Computed values

With r2SCAN ΔSCF, we obtain for a complex of Lu substituting for Hf and an O vacancy defect (LuHf–VO) in monoclinic hafnium(IV) oxide (charge +1, on the O site with 3 Hf at 2.04 to 2.14 Å, atom: Lu with 6 O at 2.13 to 2.27 Å, part of the defect) (remark: such values missed their lab check, which had only other elements) a Lu 4d BE shift referenced to the lutetium-on-hafnium defect with charge -1 of 0.87 eV, an initial-state term of ΔEB(Lu 4d) (reference: Lu on the Hf site, defect charge -1) of 0.91 eV and a final-state screening term in ΔEB(Lu 4d) relative to Lu_Hf(q = -1) of -0.04 eV.